α-cristobalite SiO2(101) with a single-silanol density of 4.9 nm⁻², band of the bend of OH bonded to Hf and In (one mode per cell) at the reacting site after the step Hf-O-H* + InMe3 → Hf-O-InMe2* + CH4 (earlier: HfCl4 binds at O-H and loses Cl as HCl, then H2O replaces the grafted group's Cl with OH, releasing HCl (three times)), cell area 1.6 nm² by r2SCAN+rVV10 (remark: such values missed their lab check in r2SCAN+rVV10; the product may have lower forms) → ω_harm 644 cm⁻¹, harmonic freq. (deuterated, H → D) 478 cm⁻¹